Computed values

Formula  Method  Lowest optical phonon frequency at Γ (imaginary shown as negative) [cm^-1]
beta-selenious anhydride  PET-OMat-S+D3(BJ) (machine-learned potential)  24.86